Task: estimate the PBE result for Nd2Cu9Mn3P7 in Pm.
Answer: ΔHf -0.5 eV/atom

Q: What does SevenNet-0 (machine-learned potential) give for CuInSn2O6 in Amm2?
A: The lowest optical phonon frequency at Γ (imaginary shown as negative) is -86.10 cm-1.

Task: estimate the MACE-MPA-0 (machine-learned potential) result for RbLaIrO4 in I4mm (biaxial ε∥ = +1%, (100) plane).
Answer: strain energy 2.019 meV/atom and half-trace of the in-plane stress tensor (compression negative) 2.161 GPa

Q: What does LDA give for CdZnS2 in P-6m2 (remark: without LO-TO splitting)?
A: The highest phonon wavenumber at q = 0 (without LO–TO splitting) is 324 cm-1.